Computed values

DFT-PBEsol run on tetragonal cesium potassium sulfide (CsKS) (space group P4/nmm, tetragonal) finished: density = 3.255 g/cm³, mean distance to the nearest neighbour = 3.204 Å, lattice constant a = 5.042 Å, lattice constant c = 8.190 Å, mean distance from the K site to its 4 nearest neighbours = 3.124 Å